At the HSE level, the (111) surface of FeAl3 (P42/mnm) (ending in Al over 2 Al, from the bulk band edges) shows a VBM depth below vacuum of 4.7 eV.
According to r²SCAN, a small hole polaron in sulvanite-type copper vanadium selenide (remark: no self-trapped carrier was found) has an E<sub>trap</sub> of 0.00 eV.
At the r2SCAN with HSE06 band edges level, V<sub>O</sub> in Ba2 O9 P2 Te1 (P-1) (Wyckoff position 2i (0.47, 0.7, 0.81)) (remark: further charges may be stable) shows a (+2/0) defect level above the top of the valence band of 2.62 eV and a (+2/0) defect level below the bottom of the conduction band of 2.54 eV.
According to r²SCAN, a chemically disordered alloy of YMo<sub>0.75</sub>Mn<sub>0.25</sub>B<sub>4</sub> (Pbam) has a mean abs. μ<sub>spin</sub> in Mn spheres of 1.70 μ_B and a mean abs. μ<sub>spin</sub> in Mo spheres of 0.12 μ_B.